{"formula": "additional ruthenium atom in the amorphous La₂O₃ matrix", "case": "charge state 0, averaged over the lowest-energy site in each cell", "xc": "PBEsol on r²SCAN geometries", "remark": "not checked against measurements; a learned potential made the glass; the glass settled further in some cells; this method may prefer other sites", "solution energy referenced to bulk Ru [eV]": 2.64, "solution energy relative to an isolated Ru atom [eV]": -5.13}